Calculated properties

Crystal  Symmetry  System  Functional  Computed E_gap [eV]  lab value
CrSi  P213  +3% biaxial strain in the (111) plane, other dimensions held  LAK  0.00  unstrained CrSi (P213): band gap = 0 eV (metallic, no gap)
MgZrS₂  P6₃/mmc  -  vdW-DF2  0.43  -